Task: estimate the DFT (r2SCAN) result for Mn4Co8Ga3As (R-3m).
Answer: formation energy from the elements -0.24 eV atom⁻¹

Q: What does r²SCAN+U give for Na5Ce2F12 (C2/m)?
A: The formation energy from the elements is -3.53 eV atom⁻¹.

Task: estimate the r²SCAN+U result for Fe3(P2O7)2 (P1).
Answer: formation energy from the elements -2.18 eV atom⁻¹

Task: estimate the DFT (r2SCAN) result for Mg5Rh2Au (Pbam).
Answer: formation energy from the elements -0.42 eV atom⁻¹

Q: What does r²SCAN+rVV10 give for RbLa2Cl6 (C2/c)?
A: The formation energy from the elements is -2.60 eV atom⁻¹.

Task: estimate the DFT (r2SCAN) result for TiS (titanium monosulfide) (I41md).
Answer: formation energy from the elements -1.64 eV atom⁻¹
In experiments on TiS (P63/mmc), the formation enthalpy is -63.4 kcal/mol (298 K).

Task: estimate the DFT (r2SCAN) result for Sr3In2Al (Pnma).
Answer: formation energy from the elements -0.43 eV atom⁻¹

Task: estimate the DFT (r2SCAN) result for V4AuC3 (P63/mmc).
Answer: formation energy from the elements -0.51 eV atom⁻¹